Crystal & Space group & System & Functional & Remark & Defect formation energy [eV] \\
\hline
Ir$_7$V & #225 & v$_{\mathrm{V}}^{0}$ defect, 32-atom supercell, Ir-rich conditions & optB86b-vdW & doubtful: it includes the strain energy of another functional's geometry & 1.25 \\
GaIn$_5$As$_2$Sb$_4$ & #6 & V$_{\mathrm{In}}^{0}$ defect (site 2 of 5), pure-element reservoirs, 24-atom supercell & hybrid DFT (HSE06) & doubtful: it includes the strain energy of another functional's geometry & 0.55 \\